Simulation summary

With r2SCAN, we obtain for V2B in Fddd a reflectance (450 nm) of 55 %, a reflectance (550 nm) of 58 %, a reflectance (633 nm) of 58 % and a reflectance (650 nm) of 59 %.